DFT results

RbInTe2 (rubidium indium telluride) (I4/mcm) by r²SCAN+rVV10 → field gradient Vzz (Rb) 3.97 ×10²¹ V/m², field gradient's asymmetry (Rb) 0.00, quadrupole coupling size (Rb) 12.8 MHz, highest NQR line (Rb) 6.41 MHz, field gradient Vzz (In) -2.77 ×10²¹ V/m², field gradient's asymmetry (In) 0.00
AgUBr6 (silver uranium bromide) (P-31m) by r²SCAN+rVV10 → band centre from the valence band top (filled shells, Br 4p) -2.09 eV